According to r²SCAN, NOP (P2221, #17) has a self-trapping energy for holes of 0.70 eV and a self-trapped hole level depth of 1.84 eV. According to VASP (PBEsol with hybrid band edges), MoSe2–MoS2 alloy (30% MoS2) doped with Nb to 10^19.5 cm⁻³, grown at 900 °C, anion share 0.75 and a hydrogen partial pressure of 10^−4 bar, with a post-growth anneal at 550 °C (remark: hydrogen from H2 or its compound with the anion, whichever gives it the lower chemical potential) has a log₁₀ of the hole density in cm⁻³ of 18.45, an acceptor ionization energy E_A of 0.156 eV and a thermodynamic supersaturation of -0.588 eV. According to r²SCAN, Cd3Nb (Pm-3m, #221) has a magnetization M of 0.00 μ_B/atom. At the r2SCAN+rVV10 level, LiInO2 (Pna21) shows a density ρ of 5.09 g/cm3, a decomposition energy (negative if stable) of 94 meV per atom and an E_coh per atom of 4.39 eV/atom.